DFT results

Q: What does HSE06+D3(BJ) give for SnPtS2Se2 [C2/m]?
A: The computed smallest direct gap is 1.686 eV, the hole mass (harmonic mean over directions) is 0.341 m_e, the shear modulus (Hill average) is 29.02 GPa, the Young's modulus (Hill average) is 72.09 GPa and the Poisson's ratio (Hill average) is 0.242.